First-principles data

The reaction O-H* + MoO2Cl2 → O-MoO2Cl* + HCl at a full inhibitor layer of hexafluoroacetylacetone (enol) (bound by Hhfac + OH* → C5HO2F6* + H2O; 2.7 per nm²) on a-Al2O3 (7.2 OH/nm²) (A = 1.11 nm², P = 10 Pa) was studied in transition-state theory on r2SCAN+rVV10 (remark: not checked against measurements; one patch of a glass that a learned potential made; the slab has a lower form; with estimated vibrations), where its Arrhenius activation energy of the reaction from the adsorbed state at 400 °C equals 1.06 eV, its base-10 logarithm of the Arrhenius A factor for reaction from the adsorbed precursor state in s⁻¹ at 400 °C equals 11.6, its log k (base 10, k in s⁻¹) for the surface reaction from the adsorbed state at 400 °C equals 3.7, its base-10 logarithm of the reverse rate coefficient in s⁻¹ at 400 °C equals 9.0 and its decadic logarithm of the reaction probability per incident molecule at 400 °C equals -10.2.
Within transition-state theory on r2SCAN+rVV10, the reaction AlEt3 → C6H14Al* + H* (by C-H scission; AlEt3 = triethylaluminium) on pristine W(110) (A = 1.13 nm², P = 10 Pa) (remark: this method missed its lab check on sticking probabilities; a lower path may exist; a lower, reacted state exists; with estimated vibrations) is found to have an Arrhenius activation energy of the reaction from the adsorbed state at 250 °C of 0.32 eV, a base-10 logarithm of the Arrhenius A factor for reaction from the adsorbed precursor state in s⁻¹ at 250 °C of 12.7, a log k (base 10, k in s⁻¹) for the surface reaction from the adsorbed state at 250 °C of 9.6, a base-10 logarithm of the reverse rate coefficient in s⁻¹ at 250 °C of 3.2 and a decadic logarithm of the reaction probability per incident molecule at 250 °C of 0.0.
The reaction O-H* + Ru(EtCp)(dmpd) → O-Ru(EtCp)* + Hdmpd (Ru(EtCp)(dmpd) = (2,4-dimethylpentadienyl)(ethylcyclopentadienyl)ruthenium) at a full inhibitor layer of acetic acid (bound by AcOH + OH* → C2H3O2* + H2O; 0.7 per nm²) on methylated amorphous SiO2 with 2.8 Si-CH3/nm² and 1.4 OH/nm² (model of SiOCH) (A = 1.45 nm², P = 10 Pa) was studied in transition-state theory on HSE06-D3(BJ)//r2SCAN+rVV10 (remark: not checked against measurements; one patch of a glass that a learned potential made; the slab may have a lower form; the top may be a constrained point on the way into the layer; with estimated vibrations), where its Arrhenius activation energy of the reaction from the adsorbed state at 250 °C equals 1.62 eV, its log k (base 10, k in s⁻¹) for the surface reaction from the adsorbed state at 250 °C equals -2.5, its base-10 logarithm of the reverse rate coefficient in s⁻¹ at 250 °C equals 8.4 and its decadic logarithm of the reaction probability per incident molecule at 250 °C equals -15.2.
Within transition-state theory on optB88-vdW//r2SCAN+rVV10, the reaction N-H* + Hf(NMe2)4 → N-Hf(NMe2)3* + HNMe2 (Hf(NMe2)4 = tetrakis(dimethylamido)hafnium) at a full inhibitor layer of 1,2,4-triazole (bound by triazole + NH2* → C2H2N3* + NH3; 3.4 per nm²), less one molecule per cell, on NH2/NH-terminated amorphous Si3N4 (4.3 NH2/nm², 4.3 NH/nm²) (A = 1.16 nm², P = 10 Pa) (remark: not checked against measurements; its edge-sharing tetrahedra may be unusually reactive; one patch of a glass that a learned potential made; the slab has a lower form; with estimated vibrations) is found to have an Arrhenius activation energy of the reaction from the adsorbed state at 250 °C of 1.15 eV, a log k (base 10, k in s⁻¹) for the surface reaction from the adsorbed state at 250 °C of 2.0 and a decadic logarithm of the reaction probability per incident molecule at 250 °C of -7.2.
Within transition-state theory on ωB97M-V//r2SCAN+rVV10, the reaction C2H5O* + H2O → EtOH + OH* at a full inhibitor layer of ethanol (bound by EtOH + OH* → C2H5O* + H2O; 5.9 per nm²) on a-HfO2 (6.7 OH/nm²) (A = 1.19 nm², P = 10 Pa) (remark: r2SCAN+rVV10 missed its lab check on layers' densities and losses; one patch of a glass that a learned potential made; the reference surface relaxed to a lower form) is found to have an Arrhenius activation energy of the reaction from the adsorbed state at 250 °C of 0.72 eV, a log k (base 10, k in s⁻¹) for the surface reaction from the adsorbed state at 250 °C of 6.0, a base-10 logarithm of the reverse rate coefficient in s⁻¹ at 250 °C of 11.2, an Arrhenius activation energy of the gaseous product's desorption step, 250 °C of 0.64 eV, a log10 k in s⁻¹ for the product desorption step at 250 °C of 11.3 and a decadic logarithm of the reaction probability per incident molecule at 250 °C of -1.0.
The reaction toluidine → C7H8N* + H* (by C-H scission; toluidine = p-toluidine) on bare Cu(111) (0.88 nm² cell, gas at 10 Pa) was studied in transition-state theory on r2SCAN+rVV10 (remark: this method missed its lab check on sticking probabilities), where its Arrhenius activation energy of the reaction from the adsorbed state at 250 °C equals 1.12 eV, its base-10 logarithm of the Arrhenius A factor for reaction from the adsorbed precursor state in s⁻¹ at 250 °C equals 12.8, its log k (base 10, k in s⁻¹) for the surface reaction from the adsorbed state at 250 °C equals 2.0, its base-10 logarithm of the reverse rate coefficient in s⁻¹ at 250 °C equals 5.9 and its decadic logarithm of the reaction probability per incident molecule at 250 °C equals -4.0.
The reaction [C7H5O]* + HfCl4 → Cl* + [C7H5O]HfCl3* at a full inhibitor layer of benzaldehyde (bound by benzaldehyde → C7H5O* + ½ H2; 2.5 per nm²) on pristine Ru(0001) (A = 1.57 nm², P = 10 Pa) was studied in transition-state theory on optB88-vdW//r2SCAN+rVV10 (remark: not checked against measurements; an unconfirmed saddle; with estimated vibrations), where its Arrhenius activation energy of the reaction from the adsorbed state at 250 °C equals 1.10 eV, its log k (base 10, k in s⁻¹) for the surface reaction from the adsorbed state at 250 °C equals 2.5, its base-10 logarithm of the reverse rate coefficient in s⁻¹ at 250 °C equals 2.4 and its log10 of the one-way (forward) rate per site in s⁻¹ at 250 °C, with no reverse reaction equals 0.2.
Within transition-state theory on r2SCAN+rVV10, the reaction aniline → NHPh* + H* (by N-H scission, with further changes of bonds) on pristine C54-TiSi2(001) (A = 1.57 nm², P = 10 Pa) (remark: this method missed its lab check on sticking probabilities; includes a rearrangement of the surface; other bonds change too; the slab has a lower form) is found to have an Arrhenius activation energy of the reaction from the adsorbed state at 250 °C of 0.86 eV, a base-10 logarithm of the Arrhenius A factor for reaction from the adsorbed precursor state in s⁻¹ at 250 °C of 12.6 and a log k (base 10, k in s⁻¹) for the surface reaction from the adsorbed state at 250 °C of 4.3.
The reaction CF3C2H4SH → C3H4F3S* + H* (by S-H scission) on pristine Mo(110) (A = 1.12 nm², P = 10 Pa) was studied in transition-state theory on rev-vdW-DF2//r2SCAN+rVV10 (remark: this method missed its lab check on sticking probabilities), where its Arrhenius activation energy of the reaction from the adsorbed state at 250 °C equals 0.15 eV, its log k (base 10, k in s⁻¹) for the surface reaction from the adsorbed state at 250 °C equals 11.1, its base-10 logarithm of the reverse rate coefficient in s⁻¹ at 250 °C equals -4.4 and its decadic logarithm of the reaction probability per incident molecule at 250 °C equals 0.0.
The reaction Ru(EtCp)2 → C14H17Ru* + H* (by C-H scission, on the surface's metal atoms; Ru(EtCp)2 = bis(ethylcyclopentadienyl)ruthenium) at a full inhibitor layer of acetylacetone (enol) (bound by Hacac → C5H7O2* + ½ H2; 3.4 per nm²), less one molecule per cell, on pristine TiN(100) (A = 1.78 nm², P = 10 Pa) was studied in transition-state theory on optB88-vdW//r2SCAN+rVV10 (remark: not checked against measurements; its electronic state is in doubt; with estimated vibrations), where its Arrhenius activation energy of the reaction from the adsorbed state at 250 °C equals 1.81 eV, its log k (base 10, k in s⁻¹) for the surface reaction from the adsorbed state at 250 °C equals -4.0 and its decadic logarithm of the reaction probability per incident molecule at 250 °C equals -15.7.
Within transition-state theory on optB88-vdW//r2SCAN+rVV10, the reaction O-H* + MoCp2H2 → O-MoH2(C5H5)* + CpH (MoCp2H2 = bis(cyclopentadienyl)dihydridomolybdenum) on hydroxylated m-ZrO2(-111) with 4.5 bridging OH/nm² (A = 1.33 nm², P = 10 Pa) (remark: r2SCAN+rVV10 missed its lab check on sticking probabilities; includes a rearrangement of the surface) is found to have an Arrhenius activation energy of the reaction from the adsorbed state at 250 °C of 1.40 eV and a log k (base 10, k in s⁻¹) for the surface reaction from the adsorbed state at 250 °C of -0.8.